[ωB97M-V//ωB97X-D3(BJ)] gas-phase dissociative electron attachment e⁻ + ZrCpCl3 → ZrCpCl2⁻ + Cl (remark: not checked against measurements; a ground state's spin is unsure): thermochemical threshold at 0 K = 3.78 eV
[r2SCAN-D4//ωB97X-D3(BJ)] electron-induced dipolar dissociation of gaseous BOI into BO⁻ and I⁺ (remark: not checked against measurements): thermochemical threshold at 0 K = 11.61 eV
[B2GP-PLYP-D3(BJ)//ωB97X-D3(BJ)] gas-phase dissociative ionization e⁻ + Zn(OSiMe3) → Zn + OSiMe3⁺ (rearranged) + 2 e⁻ (remark: not checked against measurements): thermochemical threshold at 0 K = 8.01 eV
[PBE0-D3(BJ)//ωB97X-D3(BJ)] gas-phase dissociative electron attachment e⁻ + GaMe2(iPr) → GaMe2 + iPr⁻ (remark: not checked against measurements): thermochemical threshold at 0 K = 3.07 eV
[ωB97M-V//ωB97X-D3(BJ)] the gas-phase dissociative electron attachment e⁻ + Si(CH2SiMe3)F3 → SiF3⁻ + CH2SiMe3 (remark: not checked against measurements): thermochemical threshold at 0 K = 1.96 eV
[r2SCAN-D4//ωB97X-D3(BJ)] reaction GeCl3(NCO)(g) + e⁻ → GeCl2(NCO)(g) + Cl⁻(g) (remark: not checked against measurements): thermochemical threshold at 0 K = 0.18 eV
[r2SCAN-D4//ωB97X-D3(BJ)] electron-impact cracking of IrCl(CO)2 gas to Ir(CO)2⁺ + Cl + 2e⁻ (remark: not checked against measurements; a ground state's spin is unsure): thermochemical threshold at 0 K = 12.69 eV
[B2GP-PLYP-D3(BJ)//ωB97X-D3(BJ)] gas-phase dissociative electron attachment e⁻ + SiH(NHtBu) → Si(NHtBu)⁻ + H (remark: not checked against measurements; a ground state's spin is unsure): thermochemical threshold at 0 K = 3.13 eV
[PBE0-D3(BJ)//ωB97X-D3(BJ)] gas-phase dissociative electron attachment e⁻ + InMe(SiMe3) → In(SiMe3)⁻ + CH3 (remark: not checked against measurements): thermochemical threshold at 0 K = 0.80 eV
[B2GP-PLYP-D3(BJ)//ωB97X-D3(BJ)] gas-phase dissociative electron attachment e⁻ + Mo(NtBu)2Me2 → Mo(NtBu)Me2⁻ + NtBu (remark: not checked against measurements; a ground state's spin is unsure): thermochemical threshold at 0 K = 4.91 eV
[CCSD(T)//ωB97X-D3(BJ)] gas-phase dissociative ionization e⁻ + SiEtF → SiF + C2H5⁺ + 2 e⁻ (remark: not checked against measurements): thermochemical threshold at 0 K = 11.12 eV
[r2SCAN-D4//ωB97X-D3(BJ)] gas-phase DEA pathway from NbF5(OH2) to F plus a NbF4(OH2)⁻ ion consisting of weakly bound subunits (remark: not checked against measurements): thermochemical threshold at 0 K = 4.54 eV
[r2SCAN-D4//ωB97X-D3(BJ)] the gas-phase dissociative ionization e⁻ + GeMe2F → GeMe2⁺ + F + 2 e⁻ (remark: not checked against measurements): thermochemical threshold at 0 K = 12.28 eV
[PBE0-D3(BJ)//ωB97X-D3(BJ)] TiOF + F⁺ + 2e⁻ channel in the electron ionization of gas-phase TiOF2 (remark: not checked against measurements): thermochemical threshold at 0 K = 23.62 eV
[B2GP-PLYP-D3(BJ)//ωB97X-D3(BJ)] gas-phase dissociative electron attachment e⁻ + InMe2Ph → InMePh + CH3⁻ (remark: not checked against measurements): thermochemical threshold at 0 K = 2.72 eV
[r2SCAN-D4//ωB97X-D3(BJ)] gas-phase ion-pair dissociation e⁻ + IrI2 → IrI⁺ + I⁻ + e⁻ (remark: not checked against measurements): thermochemical threshold at 0 K = 8.49 eV
[r2SCAN-D4//ωB97X-D3(BJ)] the gas-phase dissociative electron attachment e⁻ + TiCl(OMe) → TiCl⁻ + OCH3 (remark: not checked against measurements): thermochemical threshold at 0 K = 3.80 eV
[B2GP-PLYP-D3(BJ)//ωB97X-D3(BJ)] the gas-phase dissociative electron attachment e⁻ + Sb(CF3)3 → Sb(CF3)2⁻ + CF3 (remark: not checked against measurements): thermochemical threshold at 0 K = -0.18 eV
[r2SCAN-D4//ωB97X-D3(BJ)] gas-phase dissociative electron attachment e⁻ + AlH2(SiMe3) → AlH(SiMe3)⁻ + H (remark: not checked against measurements): thermochemical threshold at 0 K = 2.22 eV
[r2SCAN-D4//ωB97X-D3(BJ)] gas-phase dissociative ionization e⁻ + SiF(NMe2)2 → SiF(NMe2) + NMe2⁺ + 2 e⁻ (remark: not checked against measurements; a ground state's spin is unsure; the ion is taken intact, though it has a lower isomer): thermochemical threshold at 0 K = 10.54 eV
[ωB97M-V//ωB97X-D3(BJ)] gas-phase dissociative electron attachment e⁻ + AlH3(NMe3) → AlH3⁻ + NMe3 (remark: not checked against measurements): thermochemical threshold at 0 K = 1.11 eV
[B2GP-PLYP-D3(BJ)//ωB97X-D3(BJ)] gas-phase dissociative electron attachment e⁻ + IrCp(CO)(SMe2) → Ir(CO)(SMe2) + Cp⁻ (remark: not checked against measurements): thermochemical threshold at 0 K = 1.98 eV
[PBE0-D3(BJ)//ωB97X-D3(BJ)] Li⁻ + OAc channel in DEA to Li(OAc) in the gas phase (remark: not checked against measurements): thermochemical threshold at 0 K = 4.40 eV
[B2GP-PLYP-D3(BJ)//ωB97X-D3(BJ)] the gas-phase dissociative electron attachment e⁻ + SnH2(NH2) → SnH(NH2) + H⁻ (remark: not checked against measurements): thermochemical threshold at 0 K = 0.85 eV
[CCSD(T)//ωB97X-D3(BJ)] gas-phase ion-pair dissociation e⁻ + GaCl2I → GaClI⁺ + Cl⁻ + e⁻ (remark: not checked against measurements): thermochemical threshold at 0 K = 8.23 eV
[PBE0-D3(BJ)//ωB97X-D3(BJ)] the gas-phase dissociative electron attachment e⁻ + ZrCpMe2 → ZrMe2 + Cp⁻ (remark: not checked against measurements; a ground state's spin is unsure): thermochemical threshold at 0 K = 2.71 eV
[ωB97M-V//ωB97X-D3(BJ)] gas-phase ion-pair dissociation e⁻ + SiClBr2I → SiClBr2⁺ + I⁻ + e⁻ (remark: not checked against measurements): thermochemical threshold at 0 K = 7.66 eV
[ωB97M-V//ωB97X-D3(BJ)] electron-impact cracking of SeOBr2 gas to SeOBr⁺ + Br + 2e⁻ (remark: not checked against measurements): thermochemical threshold at 0 K = 10.94 eV
[B2GP-PLYP-D3(BJ)//ωB97X-D3(BJ)] gas-phase ion-pair formation e⁻ + AlMe(SiMe3) → AlMe⁺ + SiMe3⁻ + e⁻ (remark: not checked against measurements): thermochemical threshold at 0 K = 8.33 eV
[CCSD(T)//ωB97X-D3(BJ)] the gas-phase dissociative electron attachment e⁻ + GeO(OH) → GeO⁻ + OH (remark: not checked against measurements): thermochemical threshold at 0 K = 1.34 eV
[ωB97M-V//ωB97X-D3(BJ)] gas-phase DEA reaction SiH3O + e⁻ → Si(O)H2⁻ + H, parent molecule: siloxy radical (remark: not checked against measurements): thermochemical threshold at 0 K = 0.55 eV
[r2SCAN-D4//ωB97X-D3(BJ)] NbCl + F⁺ + 2e⁻ channel in the electron ionization of gas-phase NbFCl (remark: not checked against measurements): thermochemical threshold at 0 K = 23.94 eV